Computed values

crystal, symmetry, functional, result
NaGe₂, #164, DFT-PBEsol, elastic Debye temperature θD 238.9 K
GaAl₂As₂P, #156, DFT (LDA), average volume per atom 21.5 Å³/atom